Simulation summary

HSE06 run on alpha-quartz germanium oxide (P3_121), F_O–F_O finished: trap level E_t − E_v (2+/0) = 3.14 eV, trap depth E_c − E_t (2+/0) = 2.33 eV, trap level E_t − E_v (0/2−) = 5.36 eV, trap depth E_c − E_t (0/2−) = 0.10 eV
r²SCAN+rVV10 with HSE06 band edges run on MgCd2ZnSe4 (I-4), Se vacancy (remark: further charges may be stable) finished: trap level E_t − E_v (2+/0) = 1.07 eV, trap depth E_c − E_t (2+/0) = 1.16 eV
HSE06 run on orthorhombic Sc2TeS2 (Immm), F_Te (remark: further charges may be stable) finished: trap level E_t − E_v (1+/0) = 1.50 eV, trap depth E_c − E_t (1+/0) = 0.03 eV
r²SCAN+rVV10 with HSE06 band edges run on CdAlAsSe (R3m), O on As's site finished: trap level E_t − E_v (1+/1−) = 1.07 eV, trap depth E_c − E_t (1+/1−) = 0.94 eV
r²SCAN with HSE06 band edges run on bixbyite scandium(III) oxide, Ta_i finished: trap level E_t − E_v (2+/1+) = 3.76 eV, trap depth E_c − E_t (2+/1+) = 1.93 eV, trap level E_t − E_v (1+/0) = 4.13 eV, trap depth E_c − E_t (1+/0) = 1.57 eV, trap level E_t − E_v (0/1−) = 4.92 eV, trap depth E_c − E_t (0/1−) = 0.78 eV
HSE06 run on monoclinic InSbS (C2/m), F_S (remark: further charges may be stable) finished: trap level E_t − E_v (1+/1−) = 0.98 eV, trap depth E_c − E_t (1+/1−) = 0.43 eV
r²SCAN with HSE06 band edges run on monoclinic Cu2Al2TeSe3 (C2), N_Se, Wyckoff site 2b, x = 0, y = 0.76, z = 0.5 finished: trap level E_t − E_v (0/1−) = 0.08 eV, trap depth E_c − E_t (0/1−) = 2.01 eV
r²SCAN+rVV10 with HSE06 band edges run on orthorhombic SrY2S4 (Cmcm), La_Sr (remark: Its formation energy is below zero at every Fermi level, so either the crystal takes up this defect in bulk, or a competing phase that would limit it isn't listed) finished: trap level E_t − E_v (1+/0) = 2.22 eV, trap depth E_c − E_t (1+/0) = 0.02 eV